Simulation summary

Formula; System; Theory; Remark; Result
amorphous SiO2 with 4.1 F per nm²; etch step (*O)3SiF + HF(g) → (*O)2SiF2 + *OH (HF breaking the Si-O back bond), at the Si that starts bonded to F at 1.56, O at 1.61, O at 1.62 and O at 1.64 Å, whose 1.64 Å bond breaks, 1.45 nm² cell; r²SCAN+rVV10; "one patch of a glass that a learned potential made; one site of one small amorphous model; the surface is metastable, as it has a lower form; charges from the smooth valence density"; "Bader charge of the reacting O atom at the transition state -1.56 e; Bader charge of the reacting Si atom at the transition state 3.27 e; Bader charge of the reacting F atom at the transition state -0.79 e; Bader charge of the reacting H atom at the transition state 0.70 e"
bare Pt(111) surface; "reaction OMe* + H* → MeOH (ligand's removal by adsorbed hydrogen; following MeOH → OMe* + H*), 1.07 nm² cell"; r²SCAN+rVV10; its electronic state is in doubt; "Bader charge of the reacting O atom at the transition state -0.94 e; Bader charge of the reacting H atom at the transition state 0.22 e"
bare monoclinic ZrO2(001); "etch step *Zr + *OH + HBr(g) → *Zr-Br + H2O(g) (HBr turning OH into H2O; once the site has reacted with 1 HBr), 1.07 nm² cell"; r²SCAN+rVV10; "the path doesn't form the gaseous product; the surface is metastable, as it has a lower form; charges from the smooth valence density"; "Bader charge of the reacting O atom at the transition state -1.32 e; Bader charge of the reacting Br atom at the transition state -0.42 e; Bader charge of the reacting H atom at the transition state 0.38 e"
hydroxylated bixbyite In2O3(111), OH_br density = 3.4 nm⁻² (br = bridging); "reaction O-H* + O-GaEt2* → (O)2GaEt* + C2H6 (later ligand exchange; following O-H* + GaEt3 → O-GaEt2* + C2H6; the grafted Ga is bonded to one O and one OH of the surface), 1.78 nm² cell"; r²SCAN+rVV10; -; "Bader charge of the reacting O atom at the transition state -1.25 e; Bader charge of the reacting H atom at the transition state 0.40 e; Bader charge of the reacting Ga atom at the transition state 1.59 e; Bader charge of the reacting C atom at the transition state -0.39 e"